formula, symmetry, functional, remark, highest phonon wavenumber at q = 0 (without LO–TO splitting) [cm^-1]
CoScSn, No. 69, SevenNet-0 (machine-learned potential), doubtful: it relaxed to a cell whose proportions differ from the given one's by over 8%; without LO-TO splitting, 241